Calculated properties

When Sc2Te3 (scandium(III) telluride) (space group R-3m) is calculated with PBE+D3(BJ), the computed energy band gap is 0.2 eV.

We ran DFT-PBEsol on Si2GeSn (11-20) (space group P3m1) (film thickness: 8.2 Å, termination: H) and found that its computed energy band gap is 1.3 eV.